{"compound": "WRhPt", "space_group": "Imm2", "method": "r2SCAN", "total magnetic moment per atom [Bohr magnetons per atom]": 0.00}
{"compound": "BaSb2", "space_group": "P21/m", "method": "r²SCAN+rVV10", "total magnetic moment per atom [Bohr magnetons per atom]": 0.00}
{"compound": "MgScS2", "space_group": "R-3m", "method": "r2SCAN", "total magnetic moment per atom [Bohr magnetons per atom]": 0.00}
{"compound": "Lu2SeS2", "space_group": "Immm", "method": "r²SCAN+rVV10", "total magnetic moment per atom [Bohr magnetons per atom]": 0.00}